PBEsol gives ordered AlAs0.5Sb0.5 (space group P3m1) (biaxial ε_∥ = -2%, (0001) plane) (remark: without LO-TO splitting) a top optical phonon of 377 cm-1.